Calculated properties

Formula  Symmetry  Case  Method  Remark  Result
NbO2(100) covered by Pt2Ge3(100)  -  -  r2SCAN+rVV10 with HSE06 band edges  this method failed a lab check: a barrier's change between two metals on one substrate  barrier height Φ_Bn 0.450 eV; barrier height Φ_Bp 1.07 eV
Fm-3m LuS(100) on Fm-3m NaCl(100), fit 2  -  -  r2SCAN+rVV10  -  minimum interfacial distance 3.06 Å; interface dipole 0.726 eV
RbNdSe2(0001) on an Al2TiO5(011) substrate  -  -  r2SCAN+rVV10 with HSE06 band edges  4f levels left out  hole barrier from RbNdSe2 into Al2TiO5 4.05 eV; electron barrier from Al2TiO5 into RbNdSe2 1.83 eV
ScAl3N4(010) [wurtzite (11-20)]/NiPS3(001)  -  -  r2SCAN+rVV10  -  interfacial work of separation 0.400 J m⁻²; minimum interfacial distance 2.94 Å; interface dipole -0.116 eV
In0.625Ga0.375As/In0.4375Al0.1875Ga0.375As on InP(001)  -  -  HSE06 + SOC  -  electron barrier from In0.625Ga0.375As into In0.4375Al0.1875Ga0.375As 0.275 eV; hole barrier from In0.625Ga0.375As into In0.4375Al0.1875Ga0.375As 0.108 eV; theoretical band gap of In0.625Ga0.375As 0.536 eV; theoretical band gap of In0.4375Al0.1875Ga0.375As 0.918 eV
MgI2(0001) on a SnF3(111) substrate  -  -  r2SCAN+rVV10 with HSE06 band edges  -  hole barrier from MgI2 into SnF3 0.742 eV; electron barrier from SnF3 into MgI2 0.909 eV
CdF2(111) covered by LaSb(100)  -  -  r2SCAN+rVV10 with HSE06 band edges  this method failed a lab check: a barrier's change between two metals on one substrate  barrier height Φ_Bn 0.330 eV; barrier height Φ_Bp 4.89 eV
P-6m2 LiPd(10-10) on R3m InSe(0001)  -  -  r2SCAN+rVV10  -  minimum interfacial distance 2.42 Å; interface dipole 0.0582 eV
Cd2In3Sn3O12  I212121  -  DFT (r2SCAN)  -  shear modulus G 59 GPa; elastic modulus 158 GPa
PbZr0.5Hf0.5O3/Ca0.5Pb0.5ZrO3 on PrScO3(001)  -  -  a dielectric-dependent hybrid + SOC  -  hole barrier from PbZr0.5Hf0.5O3 into Ca0.5Pb0.5ZrO3 -0.295 eV; theoretical band gap of PbZr0.5Hf0.5O3 2.92 eV; theoretical band gap of Ca0.5Pb0.5ZrO3 4.32 eV
BaMg2Sb2(0001) covered by Au(111)  -  -  r2SCAN+rVV10 with HSE06 band edges  this method failed a lab check: a barrier's change between two metals on one substrate  barrier height Φ_Bn 0.520 eV; barrier height Φ_Bp 0.646 eV
Pd(001) coating on Sr2TiO4(001) (K2NiF4 type)  -  -  r2SCAN+rVV10  this method failed a lab check: a work of adhesion's change between two substrates  interfacial work of separation 1.24 J m⁻²; adhesion energy W_ad (capped at twice the metal's surface energy) 1.24 J m⁻²; θ_c 114 degrees
Fm-3m Au(111) on P63mc CdBr2(0001) [4H polytype]  -  -  r2SCAN+rVV10 with HSE06 band edges  this method failed a lab check: a barrier's change between two metals on one substrate  barrier height Φ_Bn 0.715 eV; barrier height Φ_Bp 3.17 eV
MgF2(100)/ZnSnF6(11-20)  -  -  r2SCAN+rVV10  -  interfacial work of separation 1.26 J m⁻²; minimum interfacial distance 1.92 Å; interface dipole 0.00961 eV
ScPt3(100)/NaCl(100)  -  -  r2SCAN+rVV10  this method failed a lab check: work of separation  interfacial work of separation 0.852 J m⁻²
VGe2 on Si(111)  -  -  r2SCAN with HSE06 band edges  -  barrier height Φ_Bn 0.496 eV; barrier height Φ_Bp 0.623 eV
MgO(100)/Ca2Si(100)  -  -  r2SCAN+rVV10  -  interfacial work of separation 0.507 J m⁻²; minimum interfacial distance 2.37 Å; interface dipole -0.511 eV
CdO  Fm-3m  partner: SrTiO3(001)  DFT (r2SCAN)  -  adhesion energy per unit area on SrTiO3(001) from r2SCAN DFT 1.20 J m⁻²
P42/nmc ZrO2(001) on Ia-3 Sc2O3(100)  -  -  r2SCAN+rVV10 with HSE06 band edges  -  hole barrier from ZrO2 into Sc2O3 -0.579 eV; electron barrier from Sc2O3 into ZrO2 -0.572 eV
CaSe(100) on a Se(10-10) substrate  -  -  r2SCAN+rVV10 with HSE06 band edges  -  hole barrier from CaSe into Se 0.196 eV; electron barrier from Se into CaSe 1.47 eV
RhPtBe4  F222  -  DFT (r2SCAN)  -  heat of formation -0.61 eV atom⁻¹
2D heterostructure PdS2/HfSe2  -  -  r2SCAN+rVV10 with HSE06 band edges  this method failed a lab check: barrier for holes  hole barrier from HfSe2 into PdS2 0.341 eV
Th3GeO4  R-3m  -  DFT (r2SCAN)  -  volume per atom 17.9 Å³ per atom
TaMoN(001)/t-ZrO2(001)  -  -  r2SCAN+rVV10  -  minimum interfacial distance 2.09 Å; interface dipole -0.841 eV
Bi2Se3(0001)/Ag2GeS3(100)  -  -  r2SCAN+rVV10  -  interfacial work of separation 0.259 J m⁻²; minimum interfacial distance 3.28 Å; interface dipole -0.175 eV
SiO2(100) (P41212) on a Cu2ZnGeSe4(101) substrate  -  -  r2SCAN+rVV10 with HSE06 band edges  -  hole barrier from SiO2 into Cu2ZnGeSe4 -4.12 eV; electron barrier from Cu2ZnGeSe4 into SiO2 2.64 eV
PbTiO3/CaSnO3 on TbScO3(001)  -  -  a dielectric-dependent hybrid + SOC  -  hole barrier from PbTiO3 into CaSnO3 1.88 eV; theoretical band gap of PbTiO3 2.45 eV; theoretical band gap of CaSnO3 5.01 eV
cubic ZnS(110)/ZnGeN2(010), coincidence cell 2  -  -  r2SCAN+rVV10  -  interfacial work of separation 0.892 J m⁻²; minimum interfacial distance 1.97 Å; interface dipole 0.455 eV
ML SnSe supported on Ta2Se  -  -  r2SCAN+rVV10  -  ideal work of separation (unrelaxed) 0.369 J m⁻²; height of the monolayer above the substrate surface 3.24 Å; WF of the contact 3.77 eV; E_vac(with sheet) − E_vac(without sheet) 0.121 eV
ZnF2(110) covered by Fe(100)  -  -  r2SCAN+rVV10 with HSE06 band edges  this method failed a lab check: a barrier's change between two metals on one substrate  barrier height Φ_Bn 1.33 eV; barrier height Φ_Bp 4.82 eV
Im-3m Nb(110) on P63mc AlN(11-20), fit 2  -  -  r2SCAN+rVV10  -  minimum interfacial distance 2.25 Å; interface dipole 1.10 eV
As2Se3(010) covered by TaSb2(001)  -  -  r2SCAN+rVV10 with HSE06 band edges  this method failed a lab check: a barrier's change between two metals on one substrate  barrier height Φ_Bn 1.15 eV; barrier height Φ_Bp 0.816 eV